First-principles data

[r²SCAN] tetragonal P42/nmc phase of HfO2 with Gd (6.25% of cation sites) and Ce (3.12% of cation sites), charge-balanced by vacancies on 1.56% of the O sublattice, stress-free, one quasi-random Hf29Gd2CeO63 cell (remark: the same calculation in r2SCAN+rVV10 missed its lab check; the tetragonal cell is distorted, and is tetragonal only on average; the cell is held, and may deform if free; linear only in small fields): mean static dielectric constant at fixed strain = 37.9, lowest principal static dielectric constant at constant strain = 20.2, intermediate principal clamped static permittivity ε^S = 38.4, maximum principal value of the clamped static dielectric tensor (constant strain) = 55.0
[GGA-PBEsol] rutile TiO2, (100) film clamped to the lattice of RuO2, space group Pnn2, the ideal rutile cell's axes, single domain at 0 K and fixed strain (remark: the same calculation in r2SCAN+rVV10 missed its lab check; the cell is polar, so this may be a frozen ferroelectric's response; undoped rutile TiO2 comes out much too soft): average static permittivity ⟨εs⟩ = 84.8, static relative permittivity along the film normal = 103, total (electronic + ionic) dielectric constant along a = 103, b-axis static dielectric constant = 88.9, zero-frequency relative permittivity for E ∥ c = 62.1
[LDA] vacancy-compensated In-doped ZrO2 (monoclinic, P21/c) with 12.5% In on cation sites and 3.12% vacancies on O sites, stress-free, one quasi-random Zr28In4O62 cell: mean static dielectric constant at fixed strain = 18.5, lowest principal static dielectric constant at constant strain = 16.0, intermediate principal clamped static permittivity ε^S = 18.8, maximum principal value of the clamped static dielectric tensor (constant strain) = 20.6
[LDA] t-HfO2:Nd (P42/nmc) with 6.25% Nd on the cation sublattice and 1.56% charge-compensating V_O on the O sublattice, clamped to the polar phase's (111) plane at -2% biaxial strain, in its own lowest orientation, one quasi-random Hf30Nd2O63 cell (remark: the same calculation in r2SCAN+rVV10 missed its lab check; the tetragonal cell is distorted, and is tetragonal only on average; linear only in small fields): mean static dielectric constant at fixed strain = 30.5, zero-frequency out-of-plane permittivity, strain-clamped, with the fourfold axis roughly 55° from the film normal = 36.8, lowest principal static dielectric constant at constant strain = 25.3, intermediate principal clamped static permittivity ε^S = 26.4, maximum principal value of the clamped static dielectric tensor (constant strain) = 39.8
[GGA-PBEsol] TiO2 in the rutile structure, (111) film at 0% biaxial strain, space group I212121, the ideal rutile cell's axes a ≤ b, single domain at 0 K and fixed strain (remark: the same calculation in r2SCAN+rVV10 missed its lab check; its symmetry isn't settled; undoped rutile TiO2 comes out much too soft): average static permittivity ⟨εs⟩ = 482, static relative permittivity along the film normal = 600, total (electronic + ionic) dielectric constant along a = 288, b-axis static dielectric constant = 288, zero-frequency relative permittivity for E ∥ c = 870
[r2SCAN+rVV10 with PBEsol's Born charges and ε∞] perovskite SrTiO3, (111) film clamped to the lattice of SrNbO3, space group Cc, pseudocubic axes a ≤ b ≤ c, single domain at 0 K and fixed strain (remark: this method missed its lab check; the cell is polar, so this may be a frozen ferroelectric's response; omits the quantum motion that keeps real SrTiO3 non-polar): average static permittivity ⟨εs⟩ = 87.1, static relative permittivity along the film normal = 60.2, total (electronic + ionic) dielectric constant along a = 56.4, b-axis static dielectric constant = 102, zero-frequency relative permittivity for E ∥ c = 103
[GGA-PBEsol] monoclinic Hf0.5Zr0.5O2, space group P21/c, with Ga on 12.5% and Ta on 12.5% of cation sites, stress-free, one quasi-random Hf12Zr12Ga4Ta4O64 cell: mean static dielectric constant at fixed strain = 20.8, lowest principal static dielectric constant at constant strain = 17.5, intermediate principal clamped static permittivity ε^S = 21.5, maximum principal value of the clamped static dielectric tensor (constant strain) = 23.3
[GGA-PBEsol] Y,Sc-codoped polar orthorhombic (Pca2_1) ZrO2 with Y on 6.25% and Sc on 6.25% of the cation sites and compensating vacancies on 3.12% of the O sites, stress-free, one quasi-random Zr28Y2Sc2O62 cell (remark: a more distorted form of the stress-free polar phase is lower): mean static dielectric constant at fixed strain = 27.8, εaa(0) at fixed strain, a being the long axis = 22.6, constant-strain static dielectric constant, b-axis component = 27.4, static dielectric tensor component ε33 at fixed strain, with 3 along the polar axis c = 33.2
[r2SCAN+rVV10] polar orthorhombic (Pca21) ZrO2 with Ce on 12.5% of the cation sites, (111) film at 0% biaxial strain, one quasi-random Zr28Ce4O64 cell (remark: not checked against measurements): mean static dielectric constant at fixed strain = 28.0, through-thickness static dielectric constant at fixed strain = 27.9, ε∞ (mean) = 5.31, εaa(0) at fixed strain, a being the long axis = 23.4, constant-strain static dielectric constant, b-axis component = 29.1, static dielectric tensor component ε33 at fixed strain, with 3 along the polar axis c = 31.7
[r2SCAN+rVV10 with PBEsol's Born charges and ε∞] 4-formula-unit SrTiO3 perovskite supercell with 1 Zr substituted for Ti, (111) film at +2% biaxial strain, space group P1, pseudocubic axes a ≤ b ≤ c, single domain at 0 K and fixed strain (remark: this method missed its lab check; for one orientation of the dopants; the cell is polar, so this may be a frozen ferroelectric's response; omits the quantum motion that keeps real SrTiO3 non-polar): average static permittivity ⟨εs⟩ = 64.4, static relative permittivity along the film normal = 68.2, total (electronic + ionic) dielectric constant along a = 75.5, b-axis static dielectric constant = 72.9, zero-frequency relative permittivity for E ∥ c = 44.9
[GGA-PBEsol] monoclinic (P21/c) Hf0.5Zr0.5O2 with Y on 3.12% of the cation sites and Ta on 3.12% of the cation sites, stress-free, one quasi-random Hf15Zr15YTaO64 cell: mean static dielectric constant at fixed strain = 19.6, lowest principal static dielectric constant at constant strain = 16.0, intermediate principal clamped static permittivity ε^S = 20.4, maximum principal value of the clamped static dielectric tensor (constant strain) = 22.5
[r²SCAN] polar orthorhombic (Pca21) Hf0.5Zr0.5O2 with Sc on 12.5% of the cation sites and compensating vacancies on 3.12% of the O sites, (001) film at +2% biaxial strain, one quasi-random Hf14Zr14Sc4O62 cell (remark: not checked against measurements; the polar phase is strongly distorted): mean static dielectric constant at fixed strain = 28.0, through-thickness static dielectric constant at fixed strain = 33.3, ε∞ (mean) = 4.75, εaa(0) at fixed strain, a being the long axis = 21.2, constant-strain static dielectric constant, b-axis component = 29.5, static dielectric tensor component ε33 at fixed strain, with 3 along the polar axis c = 33.3
[r2SCAN+rVV10] monoclinic P21/c Hf0.5Zr0.5O2 doped with 6.25% Sn on the cation sites, stress-free, one quasi-random Hf15Zr15Sn2O64 cell: mean static dielectric constant at fixed strain = 18.3, lowest principal static dielectric constant at constant strain = 15.0, intermediate principal clamped static permittivity ε^S = 19.1, maximum principal value of the clamped static dielectric tensor (constant strain) = 20.8
[r²SCAN] polar orthorhombic (Pca21) ZrO2 with Yb on 12.5% of the cation sites and compensating vacancies on 3.12% of the O sites, stress-free, one quasi-random Zr28Yb4O62 cell (remark: linear only in small fields): mean static dielectric constant at fixed strain = 30.1, εaa(0) at fixed strain, a being the long axis = 22.8, constant-strain static dielectric constant, b-axis component = 27.7, static dielectric tensor component ε33 at fixed strain, with 3 along the polar axis c = 39.8
[r2SCAN+rVV10] polar orthorhombic (Pca21) HfO2 with Sc on 9.38% of the cation sites and P on 9.38% of the cation sites, stress-free, one quasi-random Hf26Sc3P3O64 cell: mean static dielectric constant at fixed strain = 22.5, εaa(0) at fixed strain, a being the long axis = 19.6, constant-strain static dielectric constant, b-axis component = 21.2, static dielectric tensor component ε33 at fixed strain, with 3 along the polar axis c = 26.6
[GGA-PBEsol] rutile TiO2 with 2 Y for Ti and 1 O vacancy in 8 formula units, lowest arrangement found, (110) film clamped to the lattice of RuO2, space group Cm, the ideal rutile cell's axes a ≤ b, single domain at 0 K and fixed strain (remark: the same calculation in r2SCAN+rVV10 missed its lab check; the rutile cell is partly reconstructed; for one orientation of the dopants; the cell is polar, so this may be a frozen ferroelectric's response; undoped rutile TiO2 comes out much too soft): average static permittivity ⟨εs⟩ = 32.5, static relative permittivity along the film normal = 12.8, total (electronic + ionic) dielectric constant along a = 22.1, b-axis static dielectric constant = 29.4, zero-frequency relative permittivity for E ∥ c = 45.9
[GGA-PBEsol] polar orthorhombic (Pca21) HfO2 with Sr on 6.25% of the cation sites and compensating vacancies on 3.12% of the O sites, (111) film at +2% biaxial strain, one quasi-random Hf30Sr2O62 cell (remark: not checked against measurements; the polar phase is strongly distorted): mean static dielectric constant at fixed strain = 28.5, through-thickness static dielectric constant at fixed strain = 27.6, ε∞ (mean) = 4.99, εaa(0) at fixed strain, a being the long axis = 22.7, constant-strain static dielectric constant, b-axis component = 28.1, static dielectric tensor component ε33 at fixed strain, with 3 along the polar axis c = 34.8
[GGA-PBEsol] polar orthorhombic (Pca21) Hf0.5Zr0.5O2 with Sr on 3.12% of the cation sites and compensating vacancies on 1.56% of the O sites, stress-free, one quasi-random Zr16Hf15SrO63 cell: mean static dielectric constant at fixed strain = 24.5, εaa(0) at fixed strain, a being the long axis = 21.5, constant-strain static dielectric constant, b-axis component = 26.2, static dielectric tensor component ε33 at fixed strain, with 3 along the polar axis c = 25.7
[LDA] rutile-structured TiO2 with Ca-for-Ti and F-for-O substitutions (1 and 2, respectively, per 8-f.u. supercell), lowest arrangement found, stress-free, space group P1, the ideal rutile cell's axes a ≤ b, single domain at 0 K and fixed strain (remark: the same calculation in r2SCAN+rVV10 missed its lab check; the cell is polar, so this may be a frozen ferroelectric's response; undoped rutile TiO2 comes out much too soft): average static permittivity ⟨εs⟩ = 62.8, total (electronic + ionic) dielectric constant along a = 63.6, b-axis static dielectric constant = 60.8, zero-frequency relative permittivity for E ∥ c = 64.1
[r²SCAN] t-phase ZrO2 (space group P42/nmc) with 12.5 cation% Sc and 12.5 cation% Nb, stress-free, one quasi-random Zr24Sc4Nb4O64 cell (remark: the same calculation in r2SCAN+rVV10 missed its lab check): mean static dielectric constant at fixed strain = 50.0, lowest principal static dielectric constant at constant strain = 19.5, intermediate principal clamped static permittivity ε^S = 58.8, maximum principal value of the clamped static dielectric tensor (constant strain) = 71.8
[r2SCAN+rVV10 with PBEsol's Born charges and ε∞] rutile-structured TiO2 with Al-for-Ti and F-for-O substitutions (1 and 1, respectively, per 8-f.u. supercell), lowest arrangement found, stress-free, space group Cm, the ideal rutile cell's axes a ≤ b, single domain at 0 K and fixed strain (remark: this method missed its lab check; undoped rutile TiO2 comes out much too soft): average static permittivity ⟨εs⟩ = 90.6, total (electronic + ionic) dielectric constant along a = 77.2, b-axis static dielectric constant = 77.2, zero-frequency relative permittivity for E ∥ c = 117
[r2SCAN+rVV10 with PBEsol's Born charges and ε∞] perovskite SrSnO3, (001) film at -1% biaxial strain, space group P21/m, pseudocubic axes a ≤ b, single domain at 0 K and fixed strain (remark: not checked against measurements): average static permittivity ⟨εs⟩ = 15.5, static relative permittivity along the film normal = 16.4, total (electronic + ionic) dielectric constant along a = 14.9, b-axis static dielectric constant = 15.3, zero-frequency relative permittivity for E ∥ c = 16.4
[GGA-PBEsol] t-phase ZrO2 (space group P42/nmc) with 6.25 cation% Ga and 6.25 cation% Ta, stress-free, one quasi-random Zr28Ga2Ta2O64 cell (remark: the same calculation in r2SCAN+rVV10 missed its lab check; the cell is held, and may deform if free): mean static dielectric constant at fixed strain = 55.1, lowest principal static dielectric constant at constant strain = 19.0, intermediate principal clamped static permittivity ε^S = 69.3, maximum principal value of the clamped static dielectric tensor (constant strain) = 77.0
[r2SCAN+rVV10] vacancy-compensated La-doped Hf0.5Zr0.5O2 (monoclinic, P21/c) with 6.25% La on cation sites and 1.56% vacancies on O sites, clamped to the polar phase's (001) plane at +3% biaxial strain, in its own lowest orientation, one quasi-random Hf15Zr15La2O63 cell (remark: not checked against measurements): mean static dielectric constant at fixed strain = 20.0, εr,⊥ (static, clamped), long axis and twofold axis in the film's plane = 22.2, ε∞ (mean) = 4.68, lowest principal static dielectric constant at constant strain = 17.1, intermediate principal clamped static permittivity ε^S = 20.6, maximum principal value of the clamped static dielectric tensor (constant strain) = 22.3